Calculated properties

Rb3Pr3ZrS8 in R-3m; r2SCAN+rVV10; distance to the next valence band: 0.00 eV
tetragonal FeNiAu2 in P4mm, tetragonal; r²SCAN; permittivity at 633 nm (ε1): -8.1; permittivity at 633 nm (ε2): 17
orthorhombic La3AgN in Cmcm, orthorhombic; r2SCAN+rVV10; electrons per atom (filled shells, N 2p): 3.9; band centre from the Fermi level (filled shells, N 2p): -3.09 eV
orthorhombic Rb2CoTe2 in Ibam, orthorhombic; r2SCAN+rVV10 shifted to the HSE06 gap; refractive index at 589 nm (along a): 2.16; refractive index at 589 nm (along b): 2.19; refractive index at 589 nm (along c): 2.49
monoclinic Sr2CrPaS6 in P2_1/c, monoclinic; r²SCAN; computed least direct gap: 1.85 eV; computed band gap with spin-orbit coupling: 1.67 eV
hexagonal Ti6PdGe2 in P-62m, hexagonal; r²SCAN; resistivity times mean free path along worst axis: 54.0 ×10⁻¹⁶ Ω m²
TbTl3 in Pm-3m; r²SCAN; bulk modulus: 56 GPa
cubic disodium tungstate; r²SCAN; mean Bader charge (Na): 0.89 e; mean Bader charge (W): 2.93 e; mean Bader charge (O): -1.18 e
hexagonal Zr6FeSb2 in P-62m, hexagonal; r²SCAN; log moment slope with log volume: 2.32; hydrostatic bulk modulus: 111 GPa
FrIO3 in R3m; r²SCAN; hole mass (in the ab plane): 1.6 m_e; hole mass (along c): 0.80 m_e
C4H6ClCuN10 in P2/c; r2SCAN+rVV10; gap slope with pressure: -212 meV/GPa; computed gap slope with log volume: 2.42 eV; computed least direct gap slope with log volume: 2.42 eV; hydrostatic bulk modulus: 11.4 GPa
cubic Ra2MnWO6 in Fm-3m, cubic; r2SCAN+U shifted to the HSE06 gap; onset of direct absorption at 10 per μm: 4.90 eV; direct absorption at 589 nm: 0.00 per μm; efficiency of an ideal solar cell 0.5 μm thick by direct absorption: 0.4 %
monoclinic Ba2Zr3S8 in C2/m, monoclinic; r2SCAN+rVV10; field gradient Vzz (Ba): -10.5 ×10²¹ V/m²; field gradient's asymmetry (Ba): 0.13; quadrupole coupling size (Ba): 60.1 MHz; highest NQR line (Ba): 30.1 MHz
CsV5Se8 in C2/m; r²SCAN; states at the Fermi level per eV per atom of its element (V 3d): 0.45; states at the Fermi level per eV per atom of its element (Se 4p): 0.089
tetragonal Na2CdCoO4 in I-4, tetragonal; r2SCAN+U; nearest neighbours (Co–O): 1.78 Å; nearest neighbours (Cd–O): 2.20 Å; nearest neighbours (Na–O): 2.30 Å
Ca2Pd6P in C2/m; r²SCAN; interband ε2 (0.5 eV): 63; interband ε2 (0.75 eV): 38; interband ε2 (1 eV): 28; interband ε2 (1.25 eV): 25; interband ε2 (1.5 eV): 18; interband ε2 (2 eV): 15
trigonal BiFeSbO6 in P312, trigonal; HSE; computed band gap: 0.00 eV
rhombohedral La2MgSiO6 in R-3, rhombohedral; r²SCAN; gap slope with pressure: -7.6 meV/GPa; computed gap slope with log volume: 1.37 eV; computed least direct gap slope with log volume: 1.97 eV; hydrostatic bulk modulus: 181 GPa
monoclinic ordered Sr0.2Ca0.8O in C2/m, monoclinic; r2SCAN shifted to the HSE06 gap; onset of direct absorption at 1 per μm: 5.48 eV; computed onset above band gap: 0.32 eV; onset of direct absorption at 10 per μm: 5.68 eV; direct absorption at 589 nm: 0.00 per μm; efficiency of an ideal solar cell 0.5 μm thick by direct absorption: 0.0 %
KPd2P2 in C2/m; r²SCAN; formation energy: -0.57 eV/atom
tetragonal Li2CaSnS4 in I-42m, tetragonal; r²SCAN; energy above hull: 40 meV/atom; cohesive energy: 3.90 eV/atom; density: 2.90 g/cm³; formation energy with spin-orbit coupling: -1.363 eV/atom
3R-WS2 in R3m; r2SCAN+rVV10; mean Bader charge (W): 1.45 e; mean Bader charge (S): -0.73 e
tetragonal Ca2IrO4 in I4_1/acd, tetragonal; r²SCAN; magnetisation: 0.13 T; spin polarisation at Fermi level: -81 %
orthorhombic Rh5CuGa6 in Immm, orthorhombic; r²SCAN; bulk modulus: 191 GPa